Calculated properties

(112) orthorhombic barium sulphate surface (Cmcm) / r2SCAN (remark: perhaps lowered by a distortion) / E$_{surf}$: 0.43 J m-2
(001) tetragonal Nb$_{4}$V$_{12}$BeB$_{9}$ surface (P4/mcc) / r2SCAN / E$_{surf}$: 3.02 J m-2
(11$\bar{2}$1) trigonal V$_{2}$Cr$_{2}$GaAl surface (P3m1) / r2SCAN / E$_{surf}$: 2.26 J m-2
(110) cubic NiGa surface (P2$_{1}$3), no spin / r2SCAN / E$_{surf}$: 1.72 J m-2
AlScZn₂Se₅ (R3m), (112̄0)-oriented surface / r2SCAN+rVV10 / E$_{surf}$: 0.68 J m-2
(101) monoclinic Be$_{2}$GaAl$_{5}$Si$_{2}$N$_{10}$ surface (P2$_{1}$) / r2SCAN / E$_{surf}$: 1.83 J m-2
(110) orthorhombic AgCu$_{2}$AsS$_{4}$ surface (Pmn2$_{1}$) / r2SCAN+rVV10 / E$_{surf}$: 0.38 J m-2
(10$\bar{1}$4) rhombohedral MnNi$_{3}$Al$_{4}$ surface (R$\bar{3}$m) / r2SCAN / E$_{surf}$: 1.72 J m-2
Sc3GeSe2 (Immm), (010) surface / r2SCAN / E$_{surf}$: 0.67 J m-2
(001) monoclinic CuMnS$_{4}$ surface (P2$_{1}$/c) / r2SCAN / E$_{surf}$: 0.34 J m-2
(10$\bar{1}$0) trigonal Co$_{2}$Si$_{3}$ surface (P$\bar{3}$m1), no spin / r2SCAN / E$_{surf}$: 1.48 J m-2
(11$\bar{2}$2) trigonal Li$_{2}$Fe$_{2}$Ru$_{2}$O$_{9}$ surface (P$\bar{3}$c1) / r2SCAN / E$_{surf}$: 1.25 J m-2
(001) triclinic ordered W$_{0.5}$Mo$_{0.5}$S$_{4}$ surface (P$\bar{1}$) / r2SCAN+D4 / E$_{surf}$: 0.09 J m-2
(101) tetragonal NbMn$_{2}$ surface (I4/mmm) / r2SCAN+rVV10 / E$_{surf}$: 2.40 J m-2
(110) cubic NaCaAs surface (F$\bar{4}$3m) / r2SCAN / E$_{surf}$: 0.60 J m-2
V3Tc3MnRu (R-3m), (01-12) surface / r2SCAN+rVV10 / E$_{surf}$: 3.46 J m-2
(10$\bar{1}$2) hexagonal-diamond germanium surface / r2SCAN / E$_{surf}$: 1.16 J m-2 [experiment: Ge (Fd-3m): surface energy = 1.06 J/m² ({111} implied)]
(112) chalcopyrite MgSiSb$_{2}$ surface / r2SCAN (remark: may be polar) / E$_{surf}$: 0.63 J m-2
(100) monoclinic zirconium oxide surface (C2/c) / r2SCAN / E$_{surf}$: 0.70 J m-2 [experiment: ZrO2 (monoclinic, P21/c): mean surface energy = 1.9 J/m² (surface enthalpy, derived from experimental data)]
(001) orthorhombic Mn$_{4}$RhAl surface (Amm2) / r2SCAN / E$_{surf}$: 1.92 J m-2
La2Co3O7 (P21), (111) surface / r2SCAN / E$_{surf}$: 0.94 J m-2
(001) tetragonal CuMnN surface (P4/mmm) / r2SCAN / E$_{surf}$: 1.23 J m-2
Li5MgSbTe2 (Imm2), (031) surface / r2SCAN+rVV10 / E$_{surf}$: 0.40 J m-2
(11$\bar{1}$) monoclinic Fe$_{7}$Ge surface (C2/m) / r2SCAN+rVV10 / E$_{surf}$: 2.72 J m-2
(100) cubic ScPdAs surface (F$\bar{4}$3m) / r2SCAN / E$_{surf}$: 1.24 J m-2
Mn4Ta2O9 (P-3c1), (0001) surface / r2SCAN+U / E$_{surf}$: 0.88 J m-2
(10$\bar{1}$2) hexagonal NaCrTe$_{2}$ surface (P6$_{3}$/mmc) / r2SCAN / E$_{surf}$: 0.41 J m-2
Cu2CdSiS4 (I-42m), (001) surface / r2SCAN+rVV10 / E$_{surf}$: 0.54 J m-2
(010) triclinic BiVTcO$_{6}$ surface (P1) / r2SCAN (remark: may be polar) / E$_{surf}$: 0.74 J m-2
(100) antiperovskite Mn$_{3}$ZnN surface (Pm$\bar{3}$m) / r2SCAN / E$_{surf}$: 1.34 J m-2
(11$\bar{2}$2) hexagonal tricopper phosphide surface / r2SCAN+rVV10 / E$_{surf}$: 1.18 J m-2
ZrTi3CrMn3Fe4 (R3m), (10-11) surface / r2SCAN / E$_{surf}$: 2.23 J m-2